Simulation summary

Task: estimate the r2SCAN result for an O atom (bonded to 2 Ga and 2 Zn; 4.00 Å from the defect) at interstitial H (charge -1; as H on metal; nearest metals In at 1.8 Å, In at 1.8 Å, Ga at 2.7 Å, Ga at 3.1 Å and In at 3.2 Å) in InGaZnO₄ in the amorphous phase (remark: not checked against measurements; a learned potential made the glass; usually not the lowest form at this charge; without the cell's charged background, about 0.2 eV higher per unit of positive charge; with the core hole its sign may differ).
Answer: initial-state contribution to the O 1s binding energy shift from the average over O atoms in the defect-free film 0.70 eV and O 1s BE shift (initial state only, same atom, defective minus pristine) 0.00 eV

Q: What does transition-state theory on r2SCAN-D4//PBE0-D3(BJ) give for the gas-phase reaction BH2(nPr) → BH + C3H8 (remark: not checked against measurements; the saddle lies below the separated products; the program warned about an electronic state)?
A: The decadic logarithm of k∞ in s⁻¹ at a temperature of 200 °C is -28.0, the decadic logarithm of k∞ in s⁻¹ at a temperature of 300 °C is -20.8 and the decadic logarithm of k∞ in s⁻¹ at a temperature of 400 °C is -15.7.

Q: What does r2SCAN with semicore states give for an O atom (bonded to 3 In at 2.08 to 2.25 Å) in amorphous indium gallium zinc oxide with an atomic ratio of In:Ga:Zn = 10:1:1 (quenched, defect-free, sample ID 4) (remark: such values missed their lab check; a learned potential made the glass)?
A: The ¹⁷O NMR quadrupolar coupling parameter C_Q is 3.73 MHz.

Task: estimate the r2SCAN result for GaN (P63mc) with Sn on 6.25% of the Ga sites (2.7×10²¹ cm⁻³) (periodic array of neutral dopants, at the undoped r2SCAN lattice, no spin-orbit coupling) (remark: not checked against measurements).
Answer: dopant scattering strength for electrons 1.21 eV from the band edge at scattering vector 0.61 Å⁻¹, as rms matrix element times cell volume 100 eV Å³

Task: estimate the r2SCAN result for GaN (wurtzite), B content 8.33% of cation sites ((0001) film, 0% epitaxial strain, one Ga₄₄B₄N₄₈ SQS supercell, single-domain state) (remark: not checked against measurements).
Answer: piezoelectric constant e33 0.51 C/m², piezoelectric constant e31 -0.35 C/m², piezoelectric constant e15 -0.23 C/m² and effective piezoelectric stress coefficient e31,f of a clamped film -0.47 C/m²

Task: estimate the r2SCAN-D4/SMD//B3LYP-D4 result for aqueous-phase Ta–O bond scission in the Ta₂O₅ cluster model TaO(OH)₂-OTaO(OH)₂ by HO₂⁻ without O–O cleavage in the anion (3 additional explicit water molecules, 1 M etchant, pathway in which the metal first binds the incoming group) (remark: this method missed its lab check; rough, as its top isn't a saddle; the metal has fewer neighbors than in many solids, so may react far more easily than its film; the metal may hold too few waters; ωB97M-V's barriers on metals are below measured ones; forms with a further bridge, which can be much lower, were left out).
Answer: ΔG‡(25 °C, largest rise from reactants or any earlier minimum, incl. off-path) 67.5 kJ mol⁻¹ and log10 of the reaction rate per bond in 1/s from the Eyring equation at 25 °C with 1 M etchant 1.0

Q: What does r2SCAN on HSE06 geometries give for C_O in B4 ZnO (charge -1, spin 1/2, about C1 symmetry, nucleus: Zn with 1 C at 1.96 Å and 3 O at 1.98 to 2.03 Å, 1.96 Å from the atom with the most spin) (remark: the isotropic part lacks core polarization)?
A: The ⁶⁷Zn Fermi contact parameter a is 71.0 MHz and the ⁶⁷Zn anisotropic hyperfine constant b (A∥ = a + 2b) is 8.00 MHz.

Task: estimate the HISS result for Sn_Hf in baddeleyite-type HfO₂ (M_tot = 0 μ_B at q = 0, M_tot = 1 μ_B at q = -1) (remark: one charge is never the lowest (negative U); such values missed their lab check).
Answer: Franck–Condon energy E_FC in final charge state 0, from the ground-state geometry of initial charge state -1 1.56 eV, S (q = 0, from the q = -1 geometry) 28, effective harmonic phonon energy of the q = 0 potential energy curve in the 0/-1 configuration coordinate diagram 52 meV and effective harmonic phonon energy of the q = -1 potential energy curve in the 0/-1 configuration coordinate diagram 42 meV

Q: What does r2SCAN+rVV10 give for the reaction Ga* + 3 F* + 2 PMe3(g) → Ga vacancy + GaF3(PMe3)2(g) at a top Ga atom (originally bonded to 5 F) on GaF₃(011̄2) (5-fold-coordinated site) (2.01 nm² surface cell) (remark: not checked against measurements)?
A: The total reaction energy per atom removed is 2.12 eV.

Task: estimate the rev-vdW-DF2//PBE0-D3(BJ) result for the gas-phase reaction Al(CH3CH(CH2)CH3)2(N(CH3)2) → Al(CH3CH(CH2)CH3)(N(CH3)2)(CH3) + CH3CHCH2 (remark: not checked against measurements).
Answer: 298 K enthalpy of reaction 73.8 kJ mol⁻¹

Task: estimate the ωB97X-D3(BJ) result for gaseous ZrF4(SMe2)⁺ (doublet, in loosely held pieces, cation of: (dimethyl sulfide)tetrafluorozirconium).
Answer: Hirshfeld charge of the zirconium atom 1.09 e, lowest Hirshfeld (stockholder) charge at any one fluorine centre -0.27 e, max. Hirshfeld charge on one F atom -0.24 e, spin population (Hirshfeld) of the zirconium atom 0.00, lowest Hirshfeld spin population on a single F atom 0.00 and maximum Hirshfeld spin population on a single F atom 0.03

Q: What does rev-vdW-DF2 give for a 4-atom Ir cluster on a free monolayer of MoS2, with one top S in 16 missing (lowest form found, unreacted with the surface) (remark: the same calculation in r2SCAN+rVV10 missed its lab check; each separated part has a vacancy of its own)?
A: The cluster binding energy per atom vs. separated adatoms on the surface (positive = bound) is 0.09 eV, the ΔE for detaching one adatom to infinite separation on the surface is 0.61 eV and the fragmentation energy into adsorbed clusters of 2 and 2 atoms is 1.62 eV.

Task: estimate the r2SCAN+rVV10 result for tetragonal (P42/nmc) HfO2 with Y on 12.5% of the cation sites and compensating vacancies on 3.12% of the O sites (clamped to the polar phase's (111) plane at +2% biaxial strain, in its own lowest orientation, one quasi-random Hf28Y4O62 cell) (remark: not checked against measurements; the tetragonal cell is distorted, and is tetragonal only on average).
Answer: shortest cell edge in the pseudocubic setting 5.148 Å, intermediate pseudocubic lattice parameter 5.150 Å and longest edge of the pseudocubic cell 5.155 Å

Task: estimate the PBEsol + non-self-consistent spin-orbit coupling on rescaled r2SCAN geometries result for a substrate-free layer, 1.19 nm thick, parallel to the (001) plane of PtSi (Pnma) (16 atomic planes, both surfaces ending in Si 0.66 Å above the adjacent Pt plane as cut).
Answer: electronic density of states at the Fermi energy, N(E_F) 0.243 states/(eV atom)

Q: What does r2SCAN give for an O atom (bonded to 3 In and 1 Zn; 3.17 Å from the defect) at interstitial H (charge -1; as H on metal; nearest metals In at 1.8 Å, In at 2.1 Å, Zn at 2.6 Å, Ga at 3.1 Å and In at 3.2 Å) in amorphous In-Ga-Zn oxide (In:Ga:Zn = 3:1:2) (remark: not checked against measurements; a learned potential made the glass; usually not the lowest form at this charge; without the cell's charged background, about 0.2 eV higher per unit of positive charge; with the core hole its sign may differ)?
A: The initial-state contribution to the O 1s binding energy shift from the average over O atoms in the defect-free film is 0.26 eV and the O 1s BE shift (initial state only, same atom, defective minus pristine) is 0.04 eV.

Task: estimate the r2SCAN+rVV10 result for one Ar atom in amorphous Al2O3 (at one cell's bottleneck, in a ring of 5 Al and 5 O atoms, centred 1.9 Å from the nearest atom of the undisturbed glass, closest contact Ar to Al 2.46 Å, at the transition state) (remark: a learned potential made the glass; bonds of the glass change).
Answer: maximum guest harmonic frequency in the frozen-host approximation 310 cm-1 and 2nd highest harmonic vibrational wavenumber of the guest in the rigid glass 260 cm-1

Q: What does r2SCAN on r2SCAN+rVV10 geometries give for a free-standing (001) slab of polar orthorhombic (Pca21) Hf₀.₅Zr₀.₅O₂ with 8 cation layers (each surface loses 2 O per 26 Å² cell and gains 2 F per atom lost, polar direction c, Hf and Zr ordered in alternate layers, face polarities refer to the film as cut) (remark: not checked against measurements)?
A: The bulk energy difference ΔE, parent phase minus monoclinic (P21/c) phase is 55.3 meV per cation.

Q: What does r2SCAN give for an O atom (bonded to 1 In, 1 Ga and 1 Zn; 2.77 Å from the defect) at interstitial H (charge -1; as a hydroxyl; nearest metals Zn at 2.3 Å, In at 2.6 Å, Ga at 2.7 Å, In at 2.8 Å and Ga at 2.8 Å) in amorphous In-Ga-Zn oxide (In:Ga:Zn = 1:1:4) (remark: such values missed their lab check; a learned potential made the glass; it may ionize in a larger cell; metals trap two of the electrons, and in HSE06 such forms are almost never as stable as charge +1)?
A: The ¹⁷O NMR quadrupolar coupling parameter C_Q is 4.61 MHz and the asymmetry η_Q of the quadrupole coupling tensor is 0.52.

Task: estimate the DD-PBE0 on r2SCAN geometries result for an extra Cu atom in amorphous Ta3N5 (charge +2, mean over cells) (remark: not checked against measurements; a learned potential made the glass; charge or spin leaves the guest in some cells).
Answer: migration energy barrier to a distance of 10 Å, referenced to the lowest site 1.97 eV

Q: What does DD-PBE0 give for interstitial Cl in amorphous In-Ga-Zn-O with an In:Ga:Zn atomic ratio of 1:1:2 (at a site where it rests at charge -1 as a chloride ion, with Cl bonded to Zn at 2.46 Å, Zn at 2.56 Å, Zn at 2.61 Å, In at 2.72 Å, Fermi level at the conduction band minimum, against ½Cl2) (remark: a learned potential made the glass; not checked against measurements; one site in one model)?
A: The defect formation energy, q = -1 is -1.26 eV.

Task: estimate the harmonic transition-state theory on rev-vdW-DF2 result for breakdown of CH₂NH₂ already adsorbed on Al/Rh-terminated RhAl(110) into CH₂* and NH₂* (remark: this method missed its lab check on barriers).
Answer: log10(k_f/s⁻¹) at 200 °C 1.8, log10(k_f/s⁻¹) at 300 °C 3.8, log10(k_f/s⁻¹) at 400 °C 5.3 and log10(k_rev/s⁻¹) at 300 °C, per site at unit coverages 4.2

Q: What does B2GP-PLYP-D3(BJ)//ωB97X-D3(BJ) give for the gas-phase dissociative ionization e⁻ + CH2(SiH3)2 → SiH3CHSiH3⁺ (rearranged) + H + 2 e⁻ (parent molecule: 1,3-disilapropane) (remark: not checked against measurements)?
A: The thermodynamic threshold (T = 0 K) is 10.42 eV.

Task: estimate the harmonic transition-state theory on r2SCAN+rVV10//rev-vdW-DF2 result for TiCl₄* + AlH₂* → AlH₂Cl* + TiCl₃* on Al₃Ti(110) (Al termination) (remark: the same calculation in rev-vdW-DF2 missed its lab check on barriers; may include the slab's own magnetism).
Answer: common logarithm of the rate constant of the forward reaction in s⁻¹ per site, at 200 °C and unit coverages 9.9, common logarithm of the rate constant of the forward reaction in s⁻¹ per site, at 300 °C and unit coverages 10.5, common logarithm of the rate constant of the forward reaction in s⁻¹ per site, at 400 °C and unit coverages 10.9 and log10(k_rev/s⁻¹) at 300 °C, per site at unit coverages 9.5

Q: What does PBE0-D3(BJ)//ωB97X-D3(BJ) give for the gas-phase DEA channel Ga(GeH₃)Cl₂ + e⁻ → GaCl₂⁻ + GeH₃ (remark: not checked against measurements)?
A: The thermodynamic threshold (T = 0 K) is -0.19 eV.